Calculated properties

Within PW6B95-D3(BJ)//ωB97X-D3(BJ), the gas-phase reaction WCl5 + Si(NH2)4 → W(NHSi(NH2)3)Cl4 + HCl (second reactant: a molecular model of an amino group; surface modeled: silicon nitride) (remark: not checked against measurements; the new group bends back onto the metal, which a surface may not allow; strong spin-orbit coupling is left out) is found to have a ΔrH(298 K) of -72.0 kJ mol⁻¹.
Within CCSD(T)//PBE0-D3(BJ), the gas-phase reaction Se(NEtMe)2 → SeH(NEtMe) + MeN=CHMe (remark: not checked against measurements) is found to have a ΔH_rxn at 298 K of 30.0 kJ mol⁻¹.
the gas-phase reaction Al(CH3)2Cl → Al(CH3)Cl + CH3 was studied in r2SCAN-D4//PBE0-D3(BJ) (remark: not checked against measurements), where its ΔrH(298 K) equals 320.3 kJ mol⁻¹.
Within CCSD(T)//ωB97X-D3(BJ), the gas-phase ligand exchange GeCl4 + Si2H6 → GeHCl3 + SiH3SiH2Cl (remark: not checked against measurements) is found to have a ΔrH(298 K) of -25.4 kJ mol⁻¹.